First-principles data

crystal & space group & case & theory & remark & E_vac − E_VBM [eV] \\
\hline
Ba5Si8O21 & C2/c, #15 & (100) surface & r2SCAN & - & 5.75 \\
orthorhombic YCrO3 & - & (121) surface & r²SCAN+U & - & 5.37 \\
Ga4ZrO8 & C2/m, #12 & (20-1) surface & r2SCAN & - & 7.99 \\
LuAlO3 perovskite & - & (121) surface & r2SCAN & - & 6.62 \\
BaNpO4 & Pbcm, #57 & (102) surface & r2SCAN & - & 5.04 \\
CaU2O6 & Immm, #71 & (110) surface & r2SCAN & - & 4.92 \\
ordered Ba0.5Ca0.5O & I4_1/amd, #141 & (100) surface & r2SCAN & - & 3.34 \\
KTl(CN)4 & I41/a & (100) surface & r²SCAN+rVV10 & - & 5.99 \\
RbTmBr4 & C2/c, #15 & (110) surface & r²SCAN+rVV10 & 4f levels left out & 6.53 \\
KZnAs & P4/nmm, #129 & (001) surface & r²SCAN+rVV10 & - & 1.62 \\
Sr2NiTeO6 & P-1 & (011) surface & r2SCAN & - & 5.00 \\
rocksalt MgTe & - & (100) surface & r²SCAN+rVV10 & - & 5.17 \\
euclase (BeAlSiO4(OH)) & - & (010) surface & r2SCAN & - & 7.33 \\
ordered Hg0.8Cd0.2S & P3m1, #156 & (11-20) surface & r²SCAN+rVV10 & - & 5.59 \\
calcite-type FeBO3 & R-3c & (10-14) surface & r²SCAN+U & - & 7.28 \\
BeAl2SiN4 & Pc & (010) surface & r²SCAN+rVV10 & - & 5.78 \\
BaSn(BO3)2 & R-3, #148 & (10-14) surface & r2SCAN & - & 6.01 \\
CuCd2GaTe4 & I-42m, #121 & (102) surface & r²SCAN+rVV10 & - & 5.03 \\
Ca4HfN4 & P-1, #2 & (01-1) surface & r2SCAN & - & 2.43 \\
K2AgVS4 & Fddd, #70 & (001) surface & r2SCAN & - & 4.81 \\
CdAlSbS & R3m, #160 & (11-20) surface & r2SCAN & - & 5.27 \\
CuCdAlS3 & Cm, #8 & (010) surface & r2SCAN & - & 5.39 \\
scrutinyite (PbO2) & - & (010) surface & r²SCAN+rVV10 & - & 7.65 \\
Pb8Zr4Ti3SnO24 & I4mm & (100) surface & r2SCAN & - & 5.54 \\